Simulation summary

monoclinic Co<sub>2</sub>Ni<sub>5</sub> (space group C2/c) by r²SCAN -> plasma frequency 5.85 eV, rms Fermi velocity 3.55 ×10⁵ m/s, resistivity times mean free path 8.65 ×10⁻¹⁶ Ω m², lowest plasma frequency 5.58 eV, highest plasma frequency 6.05 eV, resistivity times mean free path along best axis 7.97 ×10⁻¹⁶ Ω m²
orthorhombic Ba<sub>3</sub>Al (space group Cmcm) by r²SCAN -> plasma frequency 1.15 eV, rms Fermi velocity 1.92 ×10⁵ m/s, resistivity times mean free path 76.2 ×10⁻¹⁶ Ω m², lowest plasma frequency 0.89 eV, highest plasma frequency 1.45 eV, resistivity times mean free path along best axis 53.2 ×10⁻¹⁶ Ω m²
orthorhombic BaInBi<sub>3</sub> (space group Pmn2<sub>1</sub>) by r2SCAN+rVV10 -> plasma frequency 3.24 eV, rms Fermi velocity 5.56 ×10⁵ m/s, resistivity times mean free path 27.6 ×10⁻¹⁶ Ω m², lowest plasma frequency 2.78 eV, highest plasma frequency 3.46 eV, resistivity times mean free path along best axis 23.5 ×10⁻¹⁶ Ω m²
tetragonal ordered SrAg<sub>2</sub>In<sub>1.5</sub>Al<sub>0.5</sub> (space group P-4m2) by r²SCAN -> plasma frequency 5.55 eV, rms Fermi velocity 7.60 ×10⁵ m/s, resistivity times mean free path 12.6 ×10⁻¹⁶ Ω m², lowest plasma frequency 4.53 eV, highest plasma frequency 6.00 eV, resistivity times mean free path along best axis 10.6 ×10⁻¹⁶ Ω m²
antifluorite Ir<sub>2</sub>P by r²SCAN -> plasma frequency 7.97 eV, rms Fermi velocity 11.7 ×10⁵ m/s, resistivity times mean free path 9.15 ×10⁻¹⁶ Ω m²
hexagonal AuIn (space group P6<sub>3</sub>/mmc) by r²SCAN -> plasma frequency 7.94 eV, rms Fermi velocity 11.6 ×10⁵ m/s, resistivity times mean free path 9.40 ×10⁻¹⁶ Ω m², lowest plasma frequency 7.73 eV, highest plasma frequency 8.04 eV, resistivity times mean free path along best axis 9.21 ×10⁻¹⁶ Ω m²
Pd12AuB4 (space group Im-3) by r²SCAN -> plasma frequency 3.70 eV, rms Fermi velocity 4.39 ×10⁵ m/s, resistivity times mean free path 17.1 ×10⁻¹⁶ Ω m²
rhombohedral La<sub>3</sub>Fe<sub>7</sub>Ga<sub>2</sub> (space group R-3m) by r²SCAN -> plasma frequency 1.46 eV, rms Fermi velocity 1.61 ×10⁵ m/s, resistivity times mean free path 41.3 ×10⁻¹⁶ Ω m², lowest plasma frequency 1.45 eV, highest plasma frequency 1.48 eV, resistivity times mean free path along best axis 40.6 ×10⁻¹⁶ Ω m²